Simulation summary

At the HSE06 level, Os on Si's site in β-Si3N4 (P63/m) (charge -1, spin 1/2, about Cs symmetry, nucleus: Os with 5 N at 1.89 to 2.46 Å, part of the defect and with the most spin) (remark: transition-metal guests' couplings missed their lab check; much of the isotropic part may be the PAW potential's error; the PAW potential made test molecules' isotropic parts too large; the orbital term is left out, and may be large; the isotropic part lacks core polarization; in a test radical the isotropic part was over 25% off the all-electron value) shows an isotropic ¹⁸⁹Os hyperfine coupling a of -144 MHz.
At the DD-PBE0 on HSE06 geometries level, Os on Si's site in α-quartz SiO2 (P3221) (charge -1, spin 3/2, about C2 symmetry, nucleus: Os with 4 O at 1.93 to 1.94 Å, part of the defect and with the most spin) (remark: transition-metal guests' couplings missed their lab check; much of the isotropic part may be the PAW potential's error; the PAW potential made test molecules' isotropic parts too large; the orbital term is left out, and may be large; the isotropic part lacks core polarization) shows an isotropic ¹⁸⁹Os hyperfine coupling a of -463 MHz.